Simulation summary

rhombohedral graphite (C) [R$\bar{3}$m], +2.25% shear, axes [1$\bar{1}$00] and [11$\bar{2}$0] / rVV10 / energy difference ΔE with respect to the unstrained lattice: 6.071 meV per atom / shearing stress (τ): 9.691 GPa
CaIn$_{3}$ [Pm$\bar{3}$m] / LDA (remark: without LO-TO splitting) / ω$_{max}$(Γ): 189 cm^-1
ZnAlSbTe [R3m], uniaxially strained by -1% along [1$\bar{1}$00] / r2SCAN / frequency of the lowest Γ-point optical mode (negative values denote imaginary frequencies): 47.93 cm^-1 / mean electronic dielectric constant ε$_{∞}$: 9.047 / n$_{avg}$ (long-wavelength limit, mean over directions): 3.008
CsTiO6I [P312], -3% biaxial strain in the (0001) plane / WC / computed minimum vertical band gap: 2.366 eV
HfW2N2 [Immm] / HSE06 / mean density of states in a window of roughly ±0.2 eV centred on E$_{F}$: 0.261 states/eV per atom
BaPt$_{2}$Zn$_{4}$ [I4/mmm] / HSE06 / mean atomic volume: 17.8 Å3/atom
Pb$_{3}$Sn$_{3}$SeS$_{5}$ [Cm], -1.5% equibiaxial strain in (100) / r²SCANh / computed minimum vertical band gap: 1.259 eV
Na$_{3}$TeF [Pm$\bar{3}$m], -1.6% equibiaxial strain in (001) / HSE06 / mean atomic volume: 20.1 Å3/atom
MgHg$_{2}$ZnTe$_{4}$ [Pmm2] / PBEsol+D3(BJ) (remark: doubtful: it includes the strain energy of another functional's geometry) / enthalpy of formation: -0.28 eV per atom
Hf2ZrS2Se4 [C2/m] / rVV10 / frequency of the lowest Γ-point optical mode (negative values denote imaginary frequencies): 52.70 cm^-1
NbSe$_{2}$ [R$\bar{3}$m] / HSE06+D3(BJ) / frequency of the lowest Γ-point optical mode (negative values denote imaginary frequencies): 157.0 cm^-1
Ga$_{2}$AlN$_{2}$As [P3m1] / r²SCAN+D3(BJ) / computed electronic band gap: 0.00 eV
HgInPTe [R3m], lattice parameters set to HgInPSe values / GW (G0W0@r²SCAN) / computed minimum vertical band gap: 0.508 eV
FeSi-type RuSi [P2$_{1}$3], -1% equibiaxial strain in (111) / PBEsol / mean atomic volume: 12.7 Å3/atom
NbMoSi [Ima2] / PET-MAD-S 1.6 (machine-learned potential) / Hill-averaged shear modulus G$_{H}$: 117.3 GPa / aggregate Young's modulus Y (VRH): 290.9 GPa / Poisson's ratio (Voigt–Reuss–Hill average): 0.240 / v$_{L}$ (polycrystal): 6.614 km/s / shear sound speed (polycrystalline): 3.867 km/s / Debye temperature from elastic constants: 514.2 K
CdHg$_{3}$Se$_{2}$STe [Cm] / HSE06 / enthalpy of formation: -0.36 eV per atom